Computed values

compound & symmetry & theory & result \\
\hline
NaAmTiO4 & P21/m & r2SCAN & Am 6d orbital occupancy per atom 1.2; barycentre of the filled part of the Am 6d band referenced to the Fermi energy -4.47 eV; Am 5f orbital occupancy per atom 6.2; barycentre of the filled part of the Am 5f band referenced to the Fermi energy -0.98 eV; Ti 3d orbital occupancy per atom 2.0; barycentre of the filled part of the Ti 3d band referenced to the Fermi energy -5.22 eV \\
GeZnZr2 & P21/m, no. 11 & r2SCAN & DOS at the Fermi level 0.57 per eV per atom \\
KNp(SO4)2 & P-1 & r2SCAN & Pugh's ductility index (B/G) 1.97; vl 4.27 km s⁻¹; vt 2.35 km s⁻¹; mean sound velocity vm 2.62 km s⁻¹; θD 329 K; minimum lattice thermal conductivity κ_min 0.89 W/mK \\
AgLaSn & P63mc, no. 186 & r2SCAN & NN Ag–Sn separation 2.84 Å; NN La–Ag separation 3.25 Å \\
Ba2PtRh & R3m, no. 160 & r2SCAN+rVV10 & unscreened Drude plasma frequency ħω_p 2.28 eV; lowest unscreened intraband plasma energy over electric-field directions 1.53 eV; lowest plasmon energy ħω_pl 6.94 eV; threshold photon energy ħω_ib for interband absorption 0.31 eV; solar absorptance of an opaque sample 55 %; T_vis of a 10 nm film 33 % \\
K3O6Sb2Y & P-3m1, no. 164 & r2SCAN & mean atomic volume 18.7 Å³ per atom \\
Co6Cr5Mn & Cmmm, no. 65 & r2SCAN & DOS at the Fermi level 0.59 per eV per atom \\
BaBr8MnPb2 & P2/m, no. 10 & r2SCAN+U+rVV10 & mean atomic volume 34.9 Å³ per atom \\
Ge2O7Rb6 & P21/c, no. 14 & r2SCAN & Vzz(Ge) 11.1 ×10²¹ V/m²; ηQ(Ge) 0.03; Ge quadrupolar coupling constant CQ (absolute value) 52.8 MHz; frequency of the uppermost Ge NQR line 8.80 MHz \\
CsCaInBr6 & P312 & r2SCAN+SOC & valence-band spin splitting Δv 14 meV; VB spin-splitting coefficient α 0.06 eV Å; conduction-band spin splitting 0.00 meV \\
C15H21BrO & P21, no. 4 & HSE06 & calculated smallest direct gap 5.52 eV; calculated band gap in the presence of spin-orbit coupling 5.49 eV \\
Ba6OSSn2 & Fm-3m, no. 225 & r2SCAN+rVV10 & Vzz(Ba) -14.9 ×10²¹ V/m²; ηQ(Ba) 0.00; Ba quadrupolar coupling constant CQ (absolute value) 85.0 MHz; frequency of the uppermost Ba NQR line 42.5 MHz; Vzz(Sn) 0.00 ×10²¹ V/m²; Vzz(O) 0.00 ×10²¹ V/m² \\